Computed values

Crystal	Space group	Method	Result
monoclinic YLuTa$_2$O$_8$ (yttrium lutetium tantalum oxide)	P2	DFT (PBE)	average distance between Y and its 8 nearest neighbours 2.403 Å; average distance between Lu and its 8 nearest neighbours 2.388 Å
monoclinic YAgW$_2$O$_8$ (yttrium silver tungsten oxide)	C2/m	DFT (PBEsol)	average distance between Y and its 8 nearest neighbours 2.348 Å
monoclinic YAlTaNbO$_8$	P2	DFT (PBE)	average distance between Y and its 8 nearest neighbours 2.485 Å; average distance between Al and its 8 nearest neighbours 2.309 Å